| compound | case | functional | remark | result |
|---|---|---|---|---|
| a-InGaZnO<sub>4</sub> at a low density of 5.53 g/cm³ | O atom (bonded to 2 Ga and 2 Zn; 2.51 Å from the defect) at interstitial H (charge -1; as H on metal; nearest metals Zn at 1.7 Å, Ga at 1.8 Å, Zn at 2.2 Å, Ga at 2.9 Å and Ga at 3.1 Å) | LAK on r2SCAN geometries | such values missed their lab check; a learned potential made the glass; usually not the lowest form at this charge | C_Q (e²qQ/h) of ¹⁷O 4.16 MHz |
| missing oxygen atom in amorphous Ga-Zn oxide with an Ga-to-Zn atomic ratio of 5:1 | mean over sites, Fermi level at the conduction band minimum, against ½O<sub>2</sub> | hybrid DFT (HSE06) | a learned potential made the glass; not checked against measurements | E^f (q = +2) 4.82 eV; E^f (q = 0) 3.80 eV |
| Bi/1H-TaS<sub>2</sub> free-standing monolayer with one S2 double vacancy, both S atoms of a column removed (one Bi atom) | - | r2SCAN+rVV10 on rev-vdW-DF2 geometries | this method missed its lab check; noisy, as this method makes the sheet falsely magnetic | E<sub>b</sub> at the lowest-energy site, relative to the free atom (positive = bound) 2.94 eV; penetration transition-state energy vs. free atom -1.10 eV; energy at the most stable site relative to an adatom on the pristine sheet -1.32 eV; energy difference between the penetration transition state and an adatom on the pristine sheet, positive if the transition state is higher 0.53 eV |
| HOCO⁻ formation through loss of neutral OH in DEA to gaseous CO(OH)<sub>2</sub> | parent molecule: carbonic acid | CCSD(T)//ωB97X-D3(BJ) | not checked against measurements | thermodynamic threshold (T = 0 K) 3.26 eV |
| CH<sub>3</sub>NCCH<sub>2</sub>* → CH<sub>3</sub>NC* + CH<sub>2</sub>* reaction on silicon-terminated MnP-type RhSi(011) (axes b < a < c) | - | rev-vdW-DF2 | not checked against measurements | surface reaction energy ΔE, each adsorbate in its own cell 0.86 eV |
| CH3C(CH3)C(CH3)CH3 adsorbed on Ru(10-11) | - | rev-vdW-DF2 | this method missed its lab check on binding energies | ΔG of adsorption at 200 °C and a pressure of 10 Pa, harmonic adsorbate model -0.10 eV; ΔG of adsorption at 300 °C and a pressure of 10 Pa, harmonic adsorbate model 0.19 eV; ΔG of adsorption at 400 °C and a pressure of 10 Pa, harmonic adsorbate model 0.48 eV |
| a free-standing (001) film of 6 cation layers cut from polar orthorhombic (Pca21) ZrO2 | polar axis c, with 1 × (Cl⁻ added on the positive face and H⁺ added on the negative face) per 27 Å² cell | r2SCAN+rVV10 | not checked against measurements | average M–O_2c bond length on the negative polar face 2.01 Å; mean atoms-in-molecules (AIM) charge per O atom bonded to 2 cations at the negative (P−) polar face -1.24 e; average M–O_3c bond length on the negative polar face 2.18 Å; mean atoms-in-molecules (AIM) charge per O atom bonded to 3 cations at the negative (P−) polar face -1.35 e; average bond length of OH coordinated to 2 cations on the negatively polarized surface 2.19 Å; mean net charge from Bader analysis of OH with 2 cation neighbours on the polarisation's negative face -0.69 e |
| Mo(110) surface reaction Cp → cyclo[CCHCHCHCH] + H (all species adsorbed) | - | harmonic transition-state theory on optB88-vdW//rev-vdW-DF2 | the same calculation in rev-vdW-DF2 missed its lab check on barriers | decadic logarithm of the forward rate coefficient in s⁻¹ at 200 °C 5.7; decadic logarithm of the forward rate coefficient in s⁻¹ at 300 °C 6.9; decadic logarithm of the forward rate coefficient in s⁻¹ at 400 °C 7.8; log₁₀(k_−1/s⁻¹), reverse step, per site with θ = 1 for each reacting adsorbate, T = 300 °C 3.6 |
| clean W(110) | ordered monolayer of the alkyne C14H26 (R-C≡CH → RCC* + ½ H2, R = dodecyl), surface density 3.54 molecules per nm², 1 in each cell | r2SCAN+rVV10 on rev-vdW-DF2 geometries | this kind of calculation missed its lab check; such changes were mostly too negative | work function difference (coated minus uncoated) -1.16 eV |
| bare Ru(0001) vs. methylated amorphous SiO<sub>2</sub> standing in for SiOCH, σ(Si-CH<sub>3</sub>) = 2.8 nm⁻², σ(OH) = 1.4 nm⁻² | initial uptake of bis(ethylcyclopentadienyl)ruthenium after the inhibitor thiophene (100 Pa; a layer with a one-molecule gap in each cell wherever it stays), precursor pressure of 10 Pa | transition-state theory on r2SCAN+rVV10 (no better than guessing on published processes) | this method missed its lab check on sticking probabilities; first steps on ideal surfaces, not a film's selectivity; one patch of a glass that a learned potential made; the limits are for a further step that takes 1 s or no time; the slab may have a lower form; this approach missed its lab check on selectivity; uptake on Ru(0001) may be too high; uptake on SiOCH may be too high | log10 uptake-rate ratio, Ru(0001) over SiOCH, at 150 °C (lower bound) 18.8; upper estimate of log10 of the uptake rate on Ru(0001) relative to SiOCH at 150 °C 22.8 |
| gaseous AlF2I | name: difluoroiodoaluminium | ωB97X-D3(BJ) | - | Al–F interatomic distance (central atom to ligand) 1.639 Å; d(Al–I) 2.412 Å; angle F-Al-F 118 °; angle F-Al-I 121 ° |
| a-HfO<sub>2</sub> (6.7 OH/nm²) | methoxo(methyl)bis(methylcyclopentadienyl)hafnium adsorbed on a full inhibitor layer of (dimethylamino)trimethylsilane (bound by SiMe3(NMe2) + H* → SiC3H9* + C2H7N; 2.5 per nm²), less one molecule per cell,, supercell area 1.19 nm², p<sub>gas</sub> = 10 Pa | transition-state theory on ωB97M-V//r2SCAN+rVV10 | not checked against measurements; one patch of a glass that a learned potential made; with estimated vibrations | base-10 logarithm of the equilibrium fractional coverage of the intact adsorbate at 250 °C, without reactions -2.8 |
| gaseous SiH2ClBr | name: bromochlorosilane | r2SCAN-D4//ωB97X-D3(BJ) | - | adiabatic ionisation energy 10.52 eV |
| Ca-doped m-ZrO<sub>2</sub> (P21/c), 3.12 cat% Ca, with 1.56% compensating O vacancies | stress-free, Zr<sub>31</sub>CaO<sub>63</sub> SQS supercell, one configuration | DFT-LDA | not checked against measurements | mean optical dielectric constant 5.21 |
| an isolated pair of neutral O and Cu atoms | lowest electronic state found, spin-unrestricted | scalar-relativistic r2SCAN | - | excess of α over β electrons at an interatomic distance of 0.9 Å 1; excess of α over β electrons at an interatomic distance of 1 Å 1; excess of α over β electrons at an interatomic distance of 1.1 Å 1; excess of α over β electrons at an interatomic distance of 1.2 Å 1; excess of α over β electrons at an interatomic distance of 1.3 Å 1; excess of α over β electrons at an interatomic distance of 1.4 Å 1 |
| the sublimation 1/4 Cu4(C3H5O2)4(s) → CuC3H5O2(g) (C3H5O2 has SMILES CCC(=O)[O-]) | molecular crystal, space group P-1, 2 formula units per primitive cell, an ordered model of a disordered crystal | PBE0-D4//rev-vdW-DF2 | the same calculation in rev-vdW-DF2 missed its lab check on differences between like compounds; the crystal's bond lengths may be wrong, to judge by measurements | electronic sublimation energy (no vibrational corrections) 263.9 kJ mol⁻¹; enthalpy of sublimation at 298 K, estimated as the static sublimation energy minus 2RT 258.9 kJ mol⁻¹ |